{"formula": "oxidative addition Ir(acac)(cod)(g) + SiH2Cl2(g) → IrH(SiHCl2)(acac)(cod)(g)", "case": "acac: acetylacetonate, cod: 1,5-cyclooctadiene", "xc": "ωB97M-V//ωB97X-D3(BJ)", "κ_Eck at 100 °C for the highest-lying TS": 1, "κ_Eck at 200 °C for the highest-lying TS": 1, "κ_Eck at 300 °C for the highest-lying TS": 1, "κ_Eck at 400 °C for the highest-lying TS": 1}
{"formula": "gas-phase reaction Si(CH3)3(N(CH3)2) + CH3CH2OH → Si(CH3)3(OCH2CH3) + HN(CH3)2", "xc": "ωB97M-V//ωB97X-D3(BJ)", "κ_Eck at 100 °C for the highest-lying TS": 1.1, "κ_Eck at 200 °C for the highest-lying TS": 1, "κ_Eck at 300 °C for the highest-lying TS": 1, "κ_Eck at 400 °C for the highest-lying TS": 1}
{"formula": "the gas-phase protolysis RhCp(CO)2 + PH3 → Rh(PH2)(CO)2 + CpH", "xc": "ωB97M-V//ωB97X-D3(BJ)", "κ_Eck at 100 °C for the highest-lying TS": 1, "κ_Eck at 200 °C for the highest-lying TS": 1, "κ_Eck at 300 °C for the highest-lying TS": 1, "κ_Eck at 400 °C for the highest-lying TS": 1}
{"formula": "gas-phase abstraction reaction of Nb(CH3O)5 with CH3 to give Nb(CH3O)4(HCHO) and CH4", "xc": "ωB97M-V//ωB97X-D3(BJ)", "κ_Eck at 100 °C for the highest-lying TS": 8.6, "κ_Eck at 200 °C for the highest-lying TS": 3.5, "κ_Eck at 300 °C for the highest-lying TS": 2.3, "κ_Eck at 400 °C for the highest-lying TS": 1.8}
{"formula": "vapor-phase ligand metathesis of In(C2H5)2F with Zn(C2H5)2 giving In(C2H5)3 and Zn(C2H5)F", "xc": "ωB97M-V//ωB97X-D3(BJ)", "κ_Eck at 100 °C for the highest-lying TS": 1, "κ_Eck at 200 °C for the highest-lying TS": 1, "κ_Eck at 300 °C for the highest-lying TS": 1, "κ_Eck at 400 °C for the highest-lying TS": 1}
{"formula": "gas-phase abstraction Ir(cod)Cp + OH → Ir(cyclo[CH2CH2CHCHCH2CHCHCH])Cp + H2O", "case": "cod: 1,5-cyclooctadiene", "xc": "ωB97M-V//ωB97X-D3(BJ)", "κ_Eck at 100 °C for the highest-lying TS": 1, "κ_Eck at 200 °C for the highest-lying TS": 1, "κ_Eck at 300 °C for the highest-lying TS": 1, "κ_Eck at 400 °C for the highest-lying TS": 1}
{"formula": "gas-phase abstraction reaction of GeH4 with NH2 to give GeH3 and NH3", "xc": "ωB97M-V//ωB97X-D3(BJ)", "κ_Eck at 100 °C for the highest-lying TS": 1.2, "κ_Eck at 200 °C for the highest-lying TS": 1.1, "κ_Eck at 300 °C for the highest-lying TS": 1.1, "κ_Eck at 400 °C for the highest-lying TS": 1.1}
{"formula": "protolysis reaction AlCl3(g) + CH3C(O)OH(g) → Al(CH3C(O)O)Cl2(g) + HCl(g)", "xc": "ωB97M-V//ωB97X-D3(BJ)", "κ_Eck at 100 °C for the highest-lying TS": 1, "κ_Eck at 200 °C for the highest-lying TS": 1, "κ_Eck at 300 °C for the highest-lying TS": 1, "κ_Eck at 400 °C for the highest-lying TS": 1}
{"formula": "gas-phase silylation Hf(N(CH3)2)3Cp + SiH4 → Hf(N(CH3)2)3(SiH3) + CpH", "xc": "ωB97M-V//ωB97X-D3(BJ)", "κ_Eck at 100 °C for the highest-lying TS": 1.1, "κ_Eck at 200 °C for the highest-lying TS": 1, "κ_Eck at 300 °C for the highest-lying TS": 1, "κ_Eck at 400 °C for the highest-lying TS": 1}
{"formula": "protolysis reaction PtF6(g) + HN(CH3)2(g) → Pt(N(CH3)2)F5(g) + HF(g)", "xc": "ωB97M-V//ωB97X-D3(BJ)", "Eckart transmission coefficient κ at 100 °C (highest TS, triplet pathway)": 1, "Eckart transmission coefficient κ at 200 °C (highest TS, triplet pathway)": 1, "Eckart transmission coefficient κ at 300 °C (highest TS, triplet pathway)": 1, "Eckart transmission coefficient κ at 400 °C (highest TS, triplet pathway)": 1}
{"formula": "protolytic ligand exchange Sb(N(CH3)2)3 + N2H4 → Sb(N(CH3)2)2(NH2NH) + HN(CH3)2 in the gas phase", "xc": "ωB97M-V//ωB97X-D3(BJ)", "κ_Eck at 100 °C for the highest-lying TS": 2.3, "κ_Eck at 200 °C for the highest-lying TS": 1.7, "κ_Eck at 300 °C for the highest-lying TS": 1.4, "κ_Eck at 400 °C for the highest-lying TS": 1.3}
{"formula": "gas-phase reaction TaBr3F2 + HF → TaBr2F3 + HBr", "xc": "ωB97M-V//ωB97X-D3(BJ)", "κ_Eck at 100 °C for the highest-lying TS": 1, "κ_Eck at 200 °C for the highest-lying TS": 1, "κ_Eck at 300 °C for the highest-lying TS": 1, "κ_Eck at 400 °C for the highest-lying TS": 1}
{"formula": "the gas-phase protolysis Ru(CH2CHCH2)2(cod) + CH3OH → Ru(CH2CHCH2)(CH3O)(cod) + CH3CHCH2", "case": "cod: 1,5-cyclooctadiene", "xc": "ωB97M-V//ωB97X-D3(BJ)", "κ_Eck at 100 °C for the highest-lying TS": 2.4, "κ_Eck at 200 °C for the highest-lying TS": 1.7, "κ_Eck at 300 °C for the highest-lying TS": 1.4, "κ_Eck at 400 °C for the highest-lying TS": 1.3}
{"formula": "vapor-phase ligand metathesis of Ga(CH3)3 with SiCl(CH3)3 giving Ga(CH3)2Cl and Si(CH3)4", "xc": "ωB97M-V//ωB97X-D3(BJ)", "κ_Eck at 100 °C for the highest-lying TS": 1, "κ_Eck at 200 °C for the highest-lying TS": 1, "κ_Eck at 300 °C for the highest-lying TS": 1, "κ_Eck at 400 °C for the highest-lying TS": 1}
{"formula": "gas-phase reaction Ti(NH2)2Cl2 + NH3 → Ti(NH2)3Cl + HCl", "xc": "ωB97M-V//ωB97X-D3(BJ)", "κ_Eck at 100 °C for the highest-lying TS": 1, "κ_Eck at 200 °C for the highest-lying TS": 1, "κ_Eck at 300 °C for the highest-lying TS": 1, "κ_Eck at 400 °C for the highest-lying TS": 1}
{"formula": "gas-phase ligand exchange Ni(dmap)2 + SiH(CH3)3 → NiH(dmap) + Si(CH3)3(OCH(CH2N(CH3)2)(CH3))", "case": "dmap: 1-dimethylamino-2-propoxide", "xc": "ωB97M-V//ωB97X-D3(BJ)", "Eckart transmission coefficient κ at 100 °C (highest TS, triplet pathway)": 1, "Eckart transmission coefficient κ at 200 °C (highest TS, triplet pathway)": 1, "Eckart transmission coefficient κ at 300 °C (highest TS, triplet pathway)": 1, "Eckart transmission coefficient κ at 400 °C (highest TS, triplet pathway)": 1}